Calculated properties

We ran LDA + Kubo-Greenwood on PBEsol geometries on random substitution of tantalum by silicon in cubic tantalum mononitride (space group Fm-3m) (Ta-site fraction 24%, overall site fraction 12.0/100, no phonons, direction-averaged) (remark: not checked against measurements; the perfect host distorts too; part may come from the host's own distortion; many defects may have changed form on relaxing) and found that its residual resistivity is 210 μΩ cm and its residual resistivity per defect concentration is 17 μΩ cm per % of sites. We ran LDA + Kubo-Greenwood on PBEsol geometries on Zr lattice sites left vacant at random in tetragonal zirconium trialuminide (space group I4/mmm) (D0_23 structure, 5.8 defects per 100 lattice sites, i.e. 23% of the Zr sublattice, static lattice, orientationally averaged) (remark: not checked against measurements) and found that its residual resistivity is 145 μΩ cm and its residual resistivity per defect concentration is 25 μΩ cm per % of sites. When amorphous Rh65C35 (melt-quenched, atoms at rest) is calculated with LDA + Kubo-Greenwood on PBEsol geometries (remark: the same calculation in r2SCAN missed its lab check on glasses; some light atoms bonded to each other; a learned potential made the glass), the residual resistivity is 137 μΩ cm. We ran PBEsol + Kubo-Greenwood on randomly placed Al atoms on Ru sites in Ru2Al3 (space group I4/mmm) (6.0 per 100 lattice sites, or 15% of the Ru sites, atoms at rest, averaged over directions) (remark: not checked against measurements) and found that its residual resistivity is 193 μΩ cm and its residual resistivity per defect concentration is 32 μΩ cm per % of sites.